We ran GGA-PBEsol on MgCaSr2Cl8 (Cmmm, No. 65) (+2% biaxial strain parallel to (100), zero out-of-plane strain) and found that its computed lowest direct band-gap energy E_dir is 4.671 eV.